| Crystal | Space group | Case | Theory | Remark | Result |
|---|---|---|---|---|---|
| TaGe | No. 225 | - | HSE06 | - | mean density of states in a window of roughly ±0.2 eV centred on EF 0.486 states/eV per atom; mean Fermi speed 7.353 10⁵ m/s |
| CaPtSi | P4/nmm | - | HSE06 | - | mean density of states in a window of roughly ±0.2 eV centred on EF 0.412 states/eV per atom |
| Cr2Zn | No. 139 | - | optB86b-vdW | not the ground state; doubtful | mean density of states in a window of roughly ±0.2 eV centred on EF 0.816 states/eV per atom; mean Fermi speed 2.054 10⁵ m/s |
| Nb5VMo2 | No. 5 | [100] axis strained uniaxially by -1.5% | r2SCAN+rVV10 | - | mean density of states in a window of roughly ±0.2 eV centred on EF 0.957 states/eV per atom |
| AgPt7Ge2 | No. 8 | - | PBEsol | doubtful | mean density of states in a window of roughly ±0.2 eV centred on EF 0.496 states/eV per atom |
| ZrReSe3Te | No. 156 | external pressure of 4 GPa | MS-B86bl | - | mean density of states in a window of roughly ±0.2 eV centred on EF 0.639 states/eV per atom |
| HfNi4Cu | No. 216 | using the TaNi4Cu cell parameters | r2SCAN+SOC | - | mean density of states in a window of roughly ±0.2 eV centred on EF 0.555 states/eV per atom |
| LaY2NC2 | P-3m1 | - | PBEsol+SOC | - | mean density of states in a window of roughly ±0.2 eV centred on EF 1.067 states/eV per atom |
| Fr2CsAuF6 | No. 225 | - | LAK | - | mean density of states in a window of roughly ±0.2 eV centred on EF 0.964 states/eV per atom |
| RuPd2NiGe2 | No. 115 | [001] axis strained uniaxially by +1% | r2SCAN+rVV10 | - | mean density of states in a window of roughly ±0.2 eV centred on EF 0.735 states/eV per atom; ΔE vs. the undeformed cell 0.739 meV per atom; applied uniaxial stress (σ > 0 for tension) 1.531 GPa |
| B19 WIr | - | - | HSE12+SOC | - | mean density of states in a window of roughly ±0.2 eV centred on EF 0.437 states/eV per atom; mean Fermi speed 6.404 10⁵ m/s |
| YScZn2 | P4/mmm | - | PBEsol | - | mean density of states in a window of roughly ±0.2 eV centred on EF 1.011 states/eV per atom; mean Fermi speed 2.447 10⁵ m/s; GH 39.87 GPa; Hill Young's modulus EH 101.5 GPa; second-order elastic constant C11 103.0 GPa; second-order elastic constant C12 59.56 GPa |